At the r2SCAN+rVV10 level, Ca3PbSe4 (space group No. 139) shows a bulk modulus of 54 GPa.

At the r²SCAN level, Co8Ir15Zn9 (space group No. 156) (remark: the magnetic order is undecided) shows a net moment of 0.72 μB per atom.

According to r²SCAN, BaPtAs (space group No. 198) has a density of 8.75 g/cm³, an energy above competing phases of -107 meV/atom, a cohesive energy of 4.69 eV/atom and a states at Fermi level of 0.28 per eV per atom.

According to HSE06, half-Heusler NbIrGe (space group F-43m) has a calculated least direct gap of 1.95 eV, a calculated band gap with spin-orbit coupling of 1.26 eV, a density of 11.21 g/cm³ and an energy above competing phases of -190 meV/atom.

According to r²SCAN, a PaPtAl(100) slab (space group No. 216) has a work function of 3.80 eV.

At the r²SCAN level, a Li4NiHfO6(110) slab (space group No. 5) (no spin) (remark: may be polar) shows a surface energy of 1.25 J/m².

At the PBEsol level, Mg5Rh2Pt4Sn (space group No. 123) shows a density of 10.97 g/cm³, an energy above competing phases of 50 meV/atom and a states at Fermi level of 0.20 per eV per atom.

At the r²SCAN level, Ni8Zn3Si13 (space group No. 148) shows a volume of 13.1 Å³ per atom.

At the r²SCAN level, CoNiSn3 (space group No. 156) shows an energy of formation of 0.12 eV per atom.

According to r2SCAN+rVV10, KSnCl3 (space group No. 62) has an energy of formation of -1.64 eV per atom.

According to r²SCAN, Ag7MnO12 (space group No. 216) has an energy of formation of -0.34 eV per atom.

According to PBEsol, Y4AlTe3 (space group No. 13) has a density of 5.70 g/cm³, an energy above competing phases of 48 meV/atom and a states at Fermi level of 0.35 per eV per atom.

According to rev-vdW-DF2, ArXe35 (space group P-6m2) has an energy of formation of -0.16 eV per atom.

According to r²SCAN, Li4Sc3Zr7Co8Cu3Sn6Sb4 (space group No. 8) has a net moment of 0.00 μB per atom.

At the r²SCAN level, Sb4B3N3 (space group No. 150) shows a net moment of 0.00 μB per atom.

According to PBEsol, NaB9As2P8 (space group No. 21) has a volume of 12.8 Å³ per atom.

At the the study of a defect (r2SCAN+rVV10, along one configuration coordinate) level, the point defect Be_Al in AlTeI (space group No. 62) shows a defect's Huang-Rhys factor of 17.9.

According to r²SCAN, TaMnSb (space group No. 129) has a calculated band gap of 0.00 eV.

At the r2SCAN+rVV10 level, RbHgI3 (space group P21/c) shows a volume of 42.6 Å³ per atom.

At the an independent-particle absorption spectrum with spin-orbit coupling (r2SCAN, with HSE06's shift) level, BiMg3Al5Te9 (space group No. 1) (gap: HSE06, wavelength: 589, thickness: 500) shows a calculated height of the onset of absorption above the band gap with spin-orbit coupling of 0.15 eV, a refractive index at 589 nm with spin-orbit coupling of 3.08 and a birefringence at 589 nm with spin-orbit coupling of 0.116.

At the HSE06 level, K4Pd3Se2 (space group No. 164) shows a calculated least direct gap of 0.53 eV and a calculated band gap with spin-orbit coupling of 0.46 eV.

According to r²SCAN, BaAc2O4 (space group No. 166) has a calculated band gap of 3.49 eV.

At the r²SCAN level, MgSnO3 (space group No. 14) shows an electronic permittivity by r2SCAN of 3.77.

At the G0W0 with spin-orbit coupling level, LuBi(BO3)2 (space group No. 148) shows a calculated band gap of 4.97 eV.

According to RPBE, a Sr5NiBi2(100) slab (space group No. 55) (remark: relaxed again to a volume 9% larger than its try's) has an adsorption energy of N by RPBE of -1.13 eV.

At the r²SCAN level, Pd4GaAl4 (space group R-3m) shows a density of 7.33 g/cm³, an energy above competing phases of 34 meV/atom, a cohesive energy of 4.52 eV/atom and a states at Fermi level of 0.23 per eV per atom.

At the r²SCAN level, ordered Cs0.5Rb0.5Hf2Zr2N5 (space group No. 6) shows a density of 8.69 g/cm³, an energy above competing phases of 24 meV/atom, a cohesive energy of 6.55 eV/atom and a states at Fermi level of 0.04 per eV per atom.

At the r²SCAN level, CuMg30GaV16O72 (space group P3) shows an energy of formation of -2.74 eV per atom.

At the HSE06 level, In2(CN2)3 (space group No. 167) shows a calculated band gap of 3.38 eV.

According to r2SCAN+U, the (001) surface of MoO3-II (space group P21/m) has an ionization potential of 8.85 eV. As measured, MoO3 (Pnma) has an ionisation energy of 9.5 eV.

At the r²SCAN level, W8Ir2PtC7 (space group No. 187) shows a volume of 11.5 Å³ per atom.

At the HSE06 level, Gd2GeO5 (space group No. 14) shows a calculated least direct gap of 5.63 eV.